Compound  System  Theory  Remark  Result
clean Si0.75Ge0.25(001)-2×1  band of the scissor of SiH2 bonded to Si (mixed with the scissor of SiH2 bonded to two Si; one mode per cell) at the reacting site after the step Si2H6(g) → Si2H5* + H* (at the two atoms of one dimer (bare Si and bare Si)), 2.4 nm² cell  DFT-PBEsol  the product may have lower forms  ν̃_harm 843 1/cm
amorphous In-Zn oxide (In:Zn = 1:1)  O atom (bonded to 2 In and 1 Zn; 2.89 Å from the defect) at an O vacancy (charge +2; the missing O was bonded to 3 In and 1 Zn; nearest metals In at 2.1 Å, Zn at 2.5 Å, In at 2.6 Å, In at 2.6 Å and In at 3.5 Å)  DFT-r2SCAN  not checked against measurements; a learned potential made the glass; includes a lasting rearrangement of the glass; without the cell's charged background, about 0.2 eV higher per unit of positive charge; with the core hole its sign may differ  O 1s binding energy shift in the initial-state approximation, relative to the O mean in the pristine film -0.62 eV; change in the atom's initial-state O 1s binding energy on introducing the defect -0.14 eV
rock salt SnAs  after r2SCAN structural relaxation  HSE06 + Boltzmann transport with a constant mean free path  the same calculation in r2SCAN missed its lab check  apparent charge-carrier density from the modulus of the mean Hall constant at 295 K 2.42 ×10²² cm⁻³; μH/λ at 295 K (mean free path λ in nm) 2.68 cm²/Vs
aqueous conversion of [CeF(H2O)7]²⁺ (distorted dodecahedral, doublet) to [CeF(H2O)8]²⁺ (tricapped trigonal prismatic, doublet)  balanced with H2O(l)  LC-ωPBE-D3(BJ)/SMD//B3LYP-D4 with no outer waters  not checked against measurements  ΔG°(25 °C) 11.1 kJ mol⁻¹
gas-phase reaction SiH3(OMe) → SiH2 + MeOH  -  transition-state theory on PBE0-D3(BJ)  not checked against measurements; the saddle lies below the separated products  log10(k∞/s⁻¹) at 200 °C -20.3; log10(k∞/s⁻¹) at 300 °C -14.4; log10(k∞/s⁻¹) at 400 °C -10.2
Ca and Zr co-doped wurtzite AlN (12.5% and 12.5% of cation sites, respectively)  no applied stress, one SQS realization with cell contents Al36Ca6Zr6N48  DFT-r2SCAN  -  low-frequency dielectric constant for E ⊥ c, clamped cell 9.68; c-axis static dielectric constant, strain-clamped 12.31
gas-phase ion-pair formation e⁻ + ZnMeEt → ZnMe⁻ + C2H5⁺ + e⁻  -  CCSD(T)//ωB97X-D3(BJ)  not checked against measurements  thermodynamic energy threshold E_thr at 0 K 10.24 eV
interstitial O at the 180° domain wall on (010) in polar orthorhombic (Pca21) HfO2  tetragonal mode in antiphase across the wall, in-register polar layers (Pbca-like), -2 charge state, defect position (0, 0, 0.5) in nonpolar parent cell units, one defect every 53 Å² of wall  r²SCAN on r²SCAN+rVV10 geometries  not checked against measurements; the defect partly reverses its neighbours; the defect changes its form as the wall passes; a layer can be half reversed, so the wall's places are only nominal; the extra O can hold its layer partly reversed; uncorrected for its images' field, which can attract the wall  trapping energy of the defect at the domain wall, positive if attractive 0.016 eV
amorphous InGaZnO4 surface with OH at an areal density of 6.9 nm⁻²  N atom (bonded to 2 C and Ti; accepting an H bond from O; one of 3 alike) of intact adsorbed Ti(NMe2)4, adsorbed at an areal density of 0.86/nm²  HSE06 ΔSCF on r²SCAN+rVV10 geometries  not checked against measurements; one small patch, and a learned potential made the glass; the surface is metastable, as it has a lower form  N 1s CLS vs. N bonded to 2 C and Ti in gaseous tetrakis(dimethylamido)titanium(IV) -0.36 eV
fluorinated β-Ga2O3(010), with 11.6 F per nm²  reaction Ga(CH3)* + F* + CH4(g) → Ga(CH3)2* + HF(g) at a top Ga atom (originally bonded to 3 F and 2 O), 1.37 nm² cell  ωB97M-V//r²SCAN+rVV10  not checked against measurements; a state may be metastable; the surface is metastable, as it has a lower form  energy of reaction for ligand uptake 2.21 eV
fcc Cu(111) / L12 Al3Li(111) junction  from bottom to top, interface supercell of 19:4 surface cells, strain no more than 1.3%, close-packed rows 23° off those of the crystal before  DFT-r2SCAN  an idealized interface; a layer is distorted or partly rebuilt  Bader charge per area on the lower Cu (positive = electron loss) -6.6 e/nm²; net Bader charge per unit area on the top Al3Li 6.6 e/nm²
a-Si3N4 with 4.3 NH2/nm² and 4.3 NH/nm²  reaction CoCp(CO)2 → CoC7H5O2* (in which the surface's Si-N bond parts; CoCp(CO)2 = dicarbonyl(cyclopentadienyl)cobalt), 1.16 nm² supercell, gas pressure 10 Pa  transition-state theory on optB88-vdW//r²SCAN+rVV10  r2SCAN+rVV10 missed its lab check on sticking probabilities; its edge-sharing tetrahedra may be unusually reactive; one patch of a glass that a learned potential made; the slab has a lower form; with estimated vibrations  lg(k/s⁻¹) for the reaction starting from the adsorbed state, 250 °C -3.5